[r2SCAN+rVV10] OH-covered β-Ga₂O₃(010) (terminal hydroxyl density 5.8 nm⁻², bridging hydroxyl density 5.8 nm⁻²), surface O atom (bonded to Mo of the adsorbate; accepting an H bond from O; 1.6 Å above the adsorbate-free surface's top heavy atom) beside reacted MoF6 (split into F5MoO (with O from the slab, on Ga) and F (on Ga)), coverage 0.73 per nm² (remark: other products may be lower): bond length between surface O and adsorbate Mo = 1.70 angstrom, H···A hydrogen-bond length (accepted from O) = 1.58 angstrom